PBEsol ΔSCF on r2SCAN geometries run on MgO (space group Fm-3m), Sn on Mg's site, charge 0, atom: Sn with 6 O at 2.30 to 2.31 Å, part of the defect (remark: such values missed their lab check, which had only other elements) finished: Sn 3d core-level binding energy shift relative to substitutional Sn on the Mg site in charge state +2 = -2.58 eV
r2SCAN run on amorphous InGaZnO4, O atom (neighbours Zn at 1.87 Å (which has 4 O), Zn at 1.87 Å (3 O), In at 2.05 Å (5 O); 2.54 Å from the defect) at an O vacancy (charge +2; the missing O was bonded to 1 In, 1 Ga and 1 Zn; nearest metals In at 2.1 Å, Zn at 2.2 Å, Ga at 2.4 Å, Zn at 2.9 Å and Zn at 3.0 Å) (remark: not checked against measurements; a learned potential made the glass; without the cell's charged background, about 0.2 eV higher per unit of positive charge; with the core hole its sign may differ) finished: initial-state O 1s core-level binding energy shift relative to the O average in the defect-free film = -0.25 eV, O 1s binding energy shift without final-state effects, relative to the same atom in the absence of the defect = 0.49 eV
r2SCAN run on Cu vacancy on Al-terminated θ-CuAl2(211), most stable bulk-truncated termination (remark: this method missed its lab check on pure metals' adatoms; its lowest form is Al vacancy plus Al on Cu's site; a lower path may exist; this ideal face wouldn't be stable in equilibrium) finished: Em∥, migration barrier in the [-111] direction = 1.78 eV, sum of formation and migration energies for diffusion along [-111], stoichiometric composition at 300 °C = 2.28 eV, relative saddle energy (path ∥ [-111], unreconstructed defect taken as zero) = 1.76 eV
r2SCAN+rVV10//rev-vdW-DF2 run on CH3CH(CH3)CH3 adsorbed on Ru/Si-terminated CsCl-type RuSi(110) (remark: the same calculation in rev-vdW-DF2 missed its lab check) finished: adsorption energy ΔE_ads (exothermic negative) = -0.57 eV, formation energy with CH₄(g) and H₂(g) as reference states = 1.59 eV
B2GP-PLYP-D3(BJ)//ωB97X-D3(BJ) run on gaseous Ta(NtBu)(NEtMe)2, name: (tert-butylimido)bis(ethylmethylamido)tantalum (remark: not checked against measurements) finished: ionization energy without geometry relaxation = 6.13 eV, adiabatic ionization potential with rearrangement of the cation = 5.41 eV, vertical electron affinity EA_v = 0.43 eV, adiabatic EA = 0.54 eV, vertical electron detachment energy of the anion = 0.56 eV
optB88-vdW//rev-vdW-DF2 run on the reaction cyclo[CH(SiH)CHCHCHCH]* → (Cp)* + SiH* on Si-terminated Mo3Si(110) (remark: the same calculation in rev-vdW-DF2 missed its lab check) finished: barrier height from the adsorbed reactant to the transition state = 0.48 eV
r2SCAN+rVV10 run on α-cristobalite SiO₂(101) with 4.9 Q³ silanols/nm², C atom (in C3H9Al; bonded to 3 H and Al; C-Al 2.03 Å) of the adsorbed product of the step O-SiMe3* + Al2Me6 → O-Al2Me5* + SiMe4 (earlier: SiMe3(NMe2) binds at O-H and loses NMe2 as HNMe2), at a coverage of 0.61/nm² (remark: the product may have lower forms) finished: distance from C to its nearest bonded H neighbour = 1.09 Å, longest C–H bond length = 1.10 Å, vertical offset Δz from the highest non-H atom of the pre-adsorption surface = 1.2 Å
ωB97M-V/C-PCM//B3LYP-D4 run on the aqueous cleavage of the P-O bond of PO(OH)2-OPO(OH)2 (a cluster model of phosphosilicate glass) by HF with H3O⁺, 3 further explicit waters, etchant at 1 mol/L, its parts already together, associative path (remark: this method missed its lab check) finished: ΔG of the reactant complex vs. separated reactants (25 °C) = -7.8 kJ mol⁻¹, free energy of activation from the separated reactants to the first transition state at 25 °C (P–F bond formation with 3 hydrogen transfers) = 75.8 kJ mol⁻¹, Gibbs free energy at 25 °C of adduct intermediate Int1 referenced to the infinitely separated reactants = 62.9 kJ mol⁻¹, relative Gibbs energy of the adduct INT2 (25 °C, separated reactants as zero) = 23.2 kJ mol⁻¹, Gibbs energy ΔG at 25 °C of transition state 3 (phosphorus–oxygen bond cleavage accompanied by hydrogen transfer) referenced to infinitely separated reactants = 29.3 kJ mol⁻¹, free energy of the product complex with respect to the isolated reactants at 25 °C = -19.8 kJ mol⁻¹
PBE0-D3(BJ) run on gaseous SnEt3 finished: coordination bond length Sn-C, central atom to ligand = 2.183 Å, q(Sn) of the central atom, IAO = 0.76 e, atoms-in-molecules (AIM) charge of the central Sn atom = 1.08 e
DD-PBE0 run on interstitial O in amorphous In-Ga-Zn oxide (In:Ga:Zn = 1:4:1), at a site where it rests at charge 0 as a peroxide ion, with O bonded to Ga at 1.84 Å, Zn at 2.04 Å, and O bonded to In at 2.22 Å, Ga at 2.28 Å, Fermi level at the conduction band minimum, against ½O2 (remark: a learned potential made the glass; not checked against measurements, and a related check on crystals missed; a single hole may be bound too weakly; one site in one model; includes a lasting rearrangement of the glass; a lower form of another sort isn't counted) finished: E_form, charge state -1 = -0.28 eV
rev-vdW-DF2 run on surface reaction CHCHCHCHC_ads → CHCHCCHC_ads + H_ads on single-crystal Co(0001) finished: stretched C-H bond length in the TS geometry (bond breaking) = 1.63 Å, modulus of the imaginary harmonic frequency of the transition structure on a rigid slab = 816 1/cm, net Bader charge on the adsorbate in the activated complex = -1.28 e, ΔE_ZPE‡ for the forward reaction = -0.17 eV
r2SCAN+rVV10 run on NaCl-type Al₀.₆₇Sc₀.₃₃N with 2.08% Mg and 2.08% Hf substitution on the cation sublattice, zero external stress, random alloy modelled by one Al₃₀Sc₁₆HfMgN₄₈ SQS (remark: this method missed its lab check) finished: total energy difference with respect to the wurtzite phase = 90.3 meV per formula unit
scalar-relativistic r2SCAN run on hydrogen–lanthanum neutral-atom pair in isolation, lowest electronic state found, positive when La carries the partial positive charge finished: electric dipole moment at an internuclear distance of 0.6 Å = -0.19 D, electric dipole moment at an internuclear distance of 0.7 Å = 0.00 D, electric dipole moment at an internuclear distance of 0.8 Å = 0.30 D, electric dipole moment at an internuclear distance of 0.9 Å = 0.55 D, electric dipole moment at an internuclear distance of 1 Å = 0.69 D, electric dipole moment at an internuclear distance of 1.1 Å = 0.76 D
r2SCAN+rVV10 run on 0.5 ML O(3-fold hollow)/Mo(110)-(2×1), surface Mo atom (bonded to 2 O and 10 Mo, and to Zn of the adsorbate; 1.1 Å below the adsorbate-free surface's top heavy atom) beside reacted ZnEt2 (split into C2H5Zn (on Mo) and C2H5 (on Mo)), at a coverage of 0.89/nm² (remark: other products may be lower) finished: distance from Mo to its nearest bonded O neighbour = 2.05 Å, longest Mo–O bond length = 2.06 Å, shortest Mo-Mo bond distance = 2.61 Å, largest bond length d(Mo–Mo) = 3.19 Å, surface–adsorbate Mo–Zn bond length = 2.78 Å
r2SCAN + SOC run on CaP₂Ru₂ (space group I4/mmm), r2SCAN-optimized geometry finished: product of bulk resistivity and electron mean free path for current along a, with constant mean free path = 21.6 ×10⁻¹⁶ Ω m², product of bulk resistivity and electron mean free path for current along c, with constant mean free path = 14.5 ×10⁻¹⁶ Ω m², ratio λ/⟨σ⟩ of mean free path to direction-averaged conductivity (constant λ) = 18.6 ×10⁻¹⁶ Ω m²
a mean-field microkinetic model on optB88-vdW//rev-vdW-DF2 (worse than guessing on published processes) run on AB-type thermal ALD process for Ru on Ru(0001) (A = Ru(MeCp)2, B = N₂H₄), doses: 10 Pa for 2 s then 100 Pa for 10 s, with 5 s purges (remark: this model missed its lab check; the model has no sink for the precursor's carbon, so any that stays limits growth) finished: ALD window lower temperature limit, 50–400 °C scan = 400 °C
HSE06 on r2SCAN+rVV10 geometries run on Si-doped monoclinic HfO₂ (P21/c) with 6.25% of cation sites doped and uncompensated O vacancies on 1.56% of O sites, zero external stress, random alloy modelled by one Hf₃₀Si₂O₆₃ SQS (remark: not checked against measurements) finished: calculated bandgap energy (counting any defect levels) = 4.05 eV
r2SCAN run on Pnma Rh2Si(010) roughened by 0.5 monolayer of its own atoms on random lattice sites, mean of 2 realizations, slab cross-section 80 Å² (remark: not checked against measurements; a wider cell would probably scatter more) finished: k∥-conserving fraction of electron reflection = 0.61, electron interband reflection coefficient = 0.59
transition-state theory on ωB97M-V//r2SCAN+rVV10 run on β-Si₃N₄(0001) with 6.0 × 10¹⁴ cm⁻² OH and 6.0 × 10¹⁴ cm⁻² NH, H2 adsorbed on a full inhibitor layer of bis(dimethylamino)dimethylsilane (bound by SiMe2(NMe2)2 + H* → SiC4H12N* + C2H7N; 2.0 per nm²), surface cell area 1.50 nm², p = 10 Pa (remark: r2SCAN+rVV10 missed its lab check on layers' densities and losses; the slab has a lower form) finished: log10 of the fractional coverage of physisorbed or chemisorbed intact molecules in equilibrium with the gas at 250 °C, not counting reactions = -6.2
rev-vdW-DF2 run on CH₃O on Ir(211) finished: net adsorbate charge (Bader partitioning of the electron density) = -0.39 e, ΔΦ_ads at an area of 1.09 nm² per adsorbate = -0.38 eV, highest harmonic vibrational frequency of the adsorbate = 3019 1/cm
r2SCAN ΔSCF run on 4H-silicon carbide (space group P6₃mc), complex of a phosphorus dopant on a silicon site and a boron dopant on a silicon site, 4H polytype, charge 0, on the Si site with 4 C at 1.89 to 1.90 Å and the Si site with 4 C at 1.88 to 1.89 Å, atom: C with 1 P at 1.82 Å, 1 B at 1.84 Å and 2 Si at 1.91 Å, 1.8 Å from the defect (remark: such values missed their lab check) finished: C 1s binding energy shift with respect to the corresponding site in the pristine bulk = 0.51 eV, C 1s binding energy minus its site-averaged value in the defect-free lattice = 0.49 eV, initial-state contribution to the C 1s core-level shift relative to the same site in the perfect crystal = 0.63 eV, core-hole screening component of the carbon 1s XPS chemical shift vs. the same crystallographic site in the defect-free crystal = -0.12 eV
a mean-field microkinetic model on optB88-vdW//rev-vdW-DF2 (worse than guessing on published processes) run on thermal ALD of MoSi2 on Si-terminated tetragonal MoSi2(112) from MoF6, then SiH3CH3, doses: 10 Pa for 2 s then 100 Pa for 10 s, with 5 s purges (remark: this model missed its lab check; some by-products' volatility is assumed; saturation is unsure, as dense layers rebuild the surface; no growth of MoSi2, with solid C favoured; that may be false, as this functional puts deposition too far uphill; not yet steady) finished: net growth per cycle (GPC) of Mo at 100 °C = 0.00 atoms/nm², net growth per cycle (GPC) of Si at 100 °C = -0.0059 atoms/nm²
PBEsol ΔSCF on r2SCAN+rVV10 geometries run on hydrogen-passivated Si₀.₅Ge₀.₅(100)-2×1 surface (one H on each dimer atom), O atom (in C3H7O2; bonded to H and C) of reacted EtCOOH (turned into C3H7O2 (with H from the slab, on Si)), at a coverage of 0.82/nm² (remark: not checked against measurements; one random arrangement of the alloy; other products may be lower) finished: core-level O 1s binding-energy shift (relative to O bonded to H and C in gaseous EtCOOH) = -2.43 eV
transition-state theory on r2SCAN+rVV10 run on H/Si(001)-(2×1), reaction SnCl4(g) + H* → SnCl3* + HCl(g) (exchange with a surface group; the two bonds swap partners) at a surface Si atom, 2.36 nm² supercell (remark: not checked against measurements; a higher saddle may lie on the way; other bonds change too) finished: log10(k/s⁻¹) from the adsorbed state at 800 °C = 8.2, log10(k/s⁻¹) from the adsorbed state at 1000 °C = 9.0